Formula, System, Theory, Remark, Result
clean 2×2-reconstructed AlN(0001) with aluminum adatoms, "reaction PH3(g) → PH2* + H* (dissociative adsorption; PH2 goes to the Al rest atom and H to the Al adatom) at an adatom and the nearest rest atom (bare Al and bare Al), 1.00 nm² cell", HSE06-D3(BJ)//r²SCAN+rVV10, r2SCAN+rVV10 missed its lab check on barriers; a lower path may exist; one fragment hasn't reached its own site; other bonds change too, reverse barrier 1.40 eV
a-InGaZnO (In:Ga:Zn = 3:2:1), "O atom (bonded to 3 In and 1 Ga; 2.99 Å from the defect) (the higher in coupling of 2 such) at an O vacancy (charge 0; the missing O was bonded to 3 In and 1 Ga; nearest metals In at 1.9 Å, In at 2.1 Å, In at 2.4 Å, Ga at 2.4 Å and Ga at 3.7 Å)", r²SCAN, such values missed their lab check; a learned potential made the glass; it may ionize in a larger cell, ¹⁷O quadrupole coupling C_Q (eQV_zz/h) 2.82 MHz; EFG asymmetry parameter η 0.33
4H-silicon carbide, "oxygen–scandium complex (O_C–Sc_Si), in its lowest form at each charge", HSE, a charge isn't stable at this strain; not checked against measurements, thermodynamic transition level ε(+1/0) relative to the valence band maximum under -2% biaxial strain in the (001) plane 2.510 eV
"surface reaction CH3Br* → CH3* + Br* over ZrSi2(021), Si-terminated, axes c < a < b", -, r²SCAN+rVV10//rev-vdW-DF2, not checked against measurements, reaction energy for separately adsorbed reactants and products -2.62 eV
"single magnesium adatom at an A-type step, with its square microfacet, on Ag(111)", -, GGA-PBEsol, the same calculation in r2SCAN+rVV10 missed its lab check on metal adatoms, "E_ads at the step foot (vs. free atom, negative = bound) -2.201 eV"
adjacent carbon substituents on two sulfur sites of the same plane in free-standing monolayer 2H-WS2, -, HSE, "the spin is unsure; may be a broken-symmetry spin state; such sites, shapes and spins missed their lab check", "spin magnetic moment per supercell, charge state -2 0.0 μB"
"bare θ-TaN(0001), ending in Ta", "C atom (in CH3; bonded to 3 H, and to 3 Ta of the surface) of reacted SiMe3Cl (split into C2H6Si (on Ta), CH3 (on Ta) and Cl (on Ta)), coverage 1.12 per nm²", PBEsol ΔSCF on r²SCAN+rVV10 geometries, "not checked against measurements; the surface is metastable, as it has a lower form; other products may be lower", "C 1s CLS (reference: C bonded to 3 H and Si in gaseous SiMe3Cl, adsorbate-free surface WF added) -0.58 eV"
transition state of the gas-phase ligand exchange RhCl3 + Al(N(CH3)2)3 → Rh(N(CH3)2)Cl2 + Al(N(CH3)2)2Cl, "singlet path, step 2 of 2", ωB97X-D3(BJ), spin-contaminated, absolute value of the imaginary frequency 294 1/cm; Hirshfeld charge of the first reactant fragment -0.28 e; absolute value of the total spin population summed over the first reactant's atoms 0.57